Computed values

Within rev-vdW-DF2, the reaction of SiH$_4$* with Cl* to form SiH$_3$* and HCl* on Si-terminated C49-TiSi$_2$(021) (cell with a < c < b) (remark: DFT didn't follow the whole path) is found to have a Si-H bond length in the transition state (breaking bond) of 2.18 angstrom, a d(H–Cl) at the transition state for the incipient bond of 1.64 angstrom, a ν‡ (magnitude of the imaginary frequency, fixed slab) of 762 1/cm, a net Bader charge of the adsorbate at the transition state of -0.52 e and a ZPVE correction to the forward barrier height of -0.13 eV.

Si$_3$H$_8$(ads) → SiH$_3$SiH$_2$SiH$_2$(ads) + H(ads) on Si-terminated tetragonal MoSi$_2$(112) was studied in rev-vdW-DF2, where its Si-H bond length in the transition state (breaking bond) equals 1.66 angstrom, its ν‡ (magnitude of the imaginary frequency, fixed slab) equals 205 1/cm, its net Bader charge of the adsorbate at the transition state equals -0.27 e and its ZPVE correction to the forward barrier height equals -0.08 eV.

Within rev-vdW-DF2, SiHF$_2$(a) → SiF$_2$(a) + H(a) on NiSi(111)-Ni/Si is found to have a Si-H bond length in the transition state (breaking bond) of 1.93 angstrom, a ν‡ (magnitude of the imaginary frequency, fixed slab) of 145 1/cm, a net Bader charge of the adsorbate at the transition state of -0.43 e and a ZPVE correction to the forward barrier height of -0.08 eV.